First-principles data

Crystal, System, Theory, Remark, Result
β-Si3N4(10-10) (bare starting surface) after loss of 0.8 N/nm² and uptake of 3 F per N lost, "reaction N(surface) + 3 HF(g) → 3 F(surface) + NH3(g), 1.32 nm² surface cell", rev-vdW-DF2//r2SCAN+rVV10, "not checked against measurements; a rebuilt layer, which a real surface needn't reach", mean ΔE_rxn from zero up to this coverage -8.56 eV
"AlN(0001), with NH2 on three in four of the top Al atoms and NH3 on the rest, after replacing 3.0 NH2 per nm² by F", "reaction NH2(surface) + HF(g) → F(surface) + NH3(g), 1.00 nm² cell", r2SCAN+rVV10, not checked against measurements; the polar slab has an unscreened field, mean ΔE_rxn from zero up to this coverage -1.63 eV; mean differential reaction energy over the coverage step from 1.0 per nm² to this coverage -1.59 eV
Si(100)(2×1)-H (one H atop each dimer atom) with 5.1 Cl per nm² substituted for H, "reaction H(surface) + HCl(g) → Cl(surface) + H2(g), 1.18 nm² surface cell", r2SCAN+rVV10, this method missed its lab check on metals, mean ΔE_rxn from zero up to this coverage -0.82 eV; mean differential reaction energy over the coverage step from 3.4 per nm² to this coverage -0.79 eV
initially unpassivated copper (100) surface with nitrogen adsorbed to an areal density of 7.9 atoms/nm², "reaction N(g) → N(surface), 1.01 nm² surface cell", RPBE//r2SCAN+rVV10, r2SCAN+rVV10 missed its lab check, mean ΔE_rxn from zero up to this coverage -4.14 eV
"NiAl (110) surface, bare before adsorption, with 17.3 × 10¹⁴ H atoms/cm² adsorbed", "reaction 1/2 H2(g) → H(surface), 0.92 nm² surface cell", r2SCAN+rVV10, this method missed its lab check, mean ΔE_rxn from zero up to this coverage -0.23 eV; mean differential reaction energy over the coverage step from 13.0 per nm² to this coverage -0.07 eV
"hydroxylated monoclinic HfO2(001), with 7.6 bridging OH per nm², after replacing 5.7 OH per nm² by Br", "reaction OH(surface) + 1/2 Br2(g) → Br(surface) + 1/2 O2(g) + 1/2 H2(g), 1.05 nm² surface cell", HSE06//r2SCAN+rVV10, not checked against measurements, mean ΔE_rxn from zero up to this coverage 2.18 eV
"TiO2(110) (rutile, initially clean) following 1:2 O-to-Br exchange of 3.5 O/nm²", "reaction O(surface) + 2 HBr(g) → 2 Br(surface) + H2O(g), 1.15 nm² surface cell", RPA@PBEsol//r2SCAN+rVV10, not checked against measurements; sensitive to the slab's thickness, mean ΔE_rxn from zero up to this coverage -0.74 eV
initially unpassivated aluminum (110) surface with nitrogen adsorbed to an areal density of 2.2 atoms/nm², "reaction N(g) → N(surface), 0.90 nm² surface cell", RPBE//r2SCAN+rVV10, "r2SCAN+rVV10 missed its lab check; a rebuilt layer, which a real surface needn't reach", mean ΔE_rxn from zero up to this coverage -5.88 eV
"Si0.5Ge0.5(100)-(2×1), with one H on each dimer atom, after adsorbing 2.4 HCl per nm²", "reaction HCl(g) → HCl(surface, split or whole), 1.23 nm² cell", (RPA+rSE)@PBEsol//r2SCAN+rVV10, "r2SCAN+rVV10 missed its lab check on metals; a rebuilt layer, which a real surface needn't reach; one random arrangement of the alloy", mean ΔE_rxn from zero up to this coverage -0.90 eV
"rearranged form of amorphous SiO2 with free OH, after adsorbing 2.8 HF per nm²", "reaction HF(g) → HF(surface, split or whole), 1.45 nm² cell", r2SCAN+rVV10, "not checked against measurements; a rebuilt layer, which a real surface needn't reach; its edge-sharing tetrahedra may be unusually reactive; one patch of a glass that a learned potential made", mean ΔE_rxn from zero up to this coverage -1.72 eV; mean differential reaction energy over the coverage step from 1.4 per nm² to this coverage -1.45 eV
"initially bare Ge(100), with buckled dimers (p(2×2)), after adsorbing 1.6 H per nm²", "reaction 1/2 H2(g) → H(surface), 1.28 nm² cell", r2SCAN+rVV10, this method missed its lab check on metals, mean ΔE_rxn from zero up to this coverage -0.62 eV